Simulation summary

We ran HSE on Br_O in alpha-quartz SiO2 and found that its distance from the Br atom to its nearest neighbour, Si (charge +1) is 2.26 Å, its displacement of the Br atom from the lattice site (charge +1) is 0.67 Å, its distance from the Br atom to its nearest neighbour, Si (charge -1) is 2.12 Å and its displacement of the Br atom from the lattice site (charge -1) is 0.55 Å.

When Br_Ge in zinc-blende Ge0.5Si0.5 (space group F-43m, #216) is calculated with HSE, the distance from the Br atom to its nearest neighbour, Si (charge +2) is 2.57 Å, the displacement of the Br atom from the lattice site (charge +2) is 0.16 Å, the distance from the Br atom to its nearest neighbour, Si (charge +1) is 2.57 Å, the displacement of the Br atom from the lattice site (charge +1) is 0.09 Å, the distance from the Br atom to its nearest neighbour, Si (charge 0) is 2.55 Å and the displacement of the Br atom from the lattice site (charge 0) is 0.60 Å.

When Br on N's site in alpha-Si3N4 (space group P31c) (on the 6c site with 3 Si neighbours at a mean 1.73 Å) is calculated with r²SCAN, the distance from the Br atom to its nearest neighbour, Si (charge +2) is 2.21 Å, the displacement of the Br atom from the lattice site (charge +2) is 0.53 Å, the distance from the Br atom to its nearest neighbour, Si (charge 0) is 2.40 Å, the displacement of the Br atom from the lattice site (charge 0) is 1.90 Å, the distance from the Br atom to its nearest neighbour, Si (charge -1) is 2.42 Å and the displacement of the Br atom from the lattice site (charge -1) is 2.17 Å.

When Br_O in ZrSiO4 (space group I41/amd, #141) is calculated with HSE, the distance from the Br atom to its nearest neighbour, Si (charge +1) is 2.17 Å, the displacement of the Br atom from the lattice site (charge +1) is 0.42 Å, the distance from the Br atom to its nearest neighbour, Zr (charge -1) is 2.48 Å and the displacement of the Br atom from the lattice site (charge -1) is 0.32 Å.